DFT results

HISS gives BaSe2S in P-421m a bulk modulus of 34 GPa.
r²SCAN+rVV10 predicts that ordered Ti0.25Zr0.75S1.25Se0.75 in P3m1 has a bulk modulus of 36 GPa.
DFT-r2SCAN predicts that Hf2CN4 in P-3m1 has a bulk modulus of 184 GPa.
HSEsol gives NaLa2RuO6 in C2/m (remark: not the ground state) a bulk modulus of 110 GPa.
PET-MAD-S 1.6 (machine-learned potential) gives W4Mo2C3Si3 in P3m1 a bulk modulus of 254 GPa.
DFT-r2SCAN gives Ga2PN in Cm a bulk modulus of 119 GPa.
DFT-r2SCAN gives Hf2TiC3 in I4/mmm a bulk modulus of 251 GPa.
PET-OMat-S (machine-learned potential) gives ZrRuAl2 in Cmcm (remark: doubtful: the cell is unstable against strain in DFT) a bulk modulus of 130 GPa.